DFT results

Pb2Sn2Se2STe in Pmmm; DFT-r2SCAN; avg. distance from S to its 6 NNs: 2.991 Å